r2SCAN+rVV10 gives Li3ScGeO5 (space group No. 1) a net magnetic moment μ of 0.00 μB/atom.